First-principles data

r2SCAN+rVV10 predicts that Zn₃(AsO₄)₂·8H₂O (C2/m, No. 12) has a mean phonon frequency ⟨ω⟩ for Zn atoms of 170 cm⁻¹, a mean phonon frequency ⟨ω⟩ for H atoms of 1694 cm⁻¹, a mean phonon frequency ⟨ω⟩ for As atoms of 326 cm⁻¹ and a mean phonon frequency ⟨ω⟩ for O atoms of 436 cm⁻¹.
r2SCAN meta-GGA gives LaRu2Ge2 (I4/mmm) (remark: without LO-TO splitting) a highest phonon wavenumber at q = 0 (without LO–TO splitting) of 284 cm⁻¹.
HSE06 + SOC predicts that p-type transport in half-Heusler NbIrGe (F4̄3m, No. 216) has a maximum PF/τ at room temperature of 33 ×10¹⁰ W/(m K² s), a maximum PF/τ at 600 K of 97 ×10¹⁰ W/(m K² s) and a maximum PF/τ at 900 K of 160 ×10¹⁰ W/(m K² s).
r2SCAN meta-GGA gives A15 W₃Si (Pm3̄n, No. 223) a Tc (μ* = 0.10) of 1.7 K and a Tc (μ* = 0.16) of 0.40 K.